Calculated properties

formula, symmetry, method, result
Bi4GeY5, "I4/m, No. 87", r2SCAN+rVV10, elastic constant C11 131 GPa; elastic constant C12 36.2 GPa; elastic constant C13 19.3 GPa; elastic constant C33 147 GPa; elastic constant C44 18.9 GPa; elastic constant C66 35.4 GPa
MgTiCoRh, F-43m, r²SCAN, formation enthalpy -0.46 eV/atom